formula, system, method, remark, result
zinc blende ZnS, "substitutional N impurity at the S site (N_S), defect charge -1, local symmetry Td", RPBE at r²SCAN's lattice, -, "⟨d(N–Zn)⟩ (defect N, 4 neighbors, 64-site cell, 1 k-point) 1.965 Å"
cubic BN (F-43m) doped with S on 3.12% of the N sites (2.7×10²¹ cm⁻³), "without spin-orbit coupling, periodic arrangement of neutral dopant atoms, undoped bulk r2SCAN cell dimensions", r2SCAN meta-GGA, the same calculation in HSE06 missed its lab check, "computed change in Eg on adding as many electrons to the undoped host in jellium -0.023 eV; electron optical effective mass (undoped host, same electron concentration, jellium background) 0.441 mₑ; bare plasma energy of the jellium-doped host at the same electron density 2.88 eV"